| Formula | Case | Theory | Remark | Ionisation energy of occupied level 37, counted from the highest, degenerate levels grouped [eV] | Ionisation energy of occupied level 38, counted from the highest, degenerate levels grouped [eV] | Ionisation energy of occupied level 39, counted from the highest, degenerate levels grouped [eV] | Ionisation energy of occupied level 40, counted from the highest, degenerate levels grouped [eV] | Ionisation energy of occupied level 41, counted from the highest, degenerate levels grouped [eV] | Ionisation energy of occupied level 42, counted from the highest, degenerate levels grouped [eV] |
|---|---|---|---|---|---|---|---|---|---|
| gaseous Ru(acac)(cod) | name: (acetylacetonato)(1,5-cyclooctadiene)ruthenium | G0W0@ωB97X-D3(BJ)//ωB97X-D3(BJ) | not checked against measurements | 21.1 | 21.7 | 22.4 | 23.9 | 24.4 | 25.6 |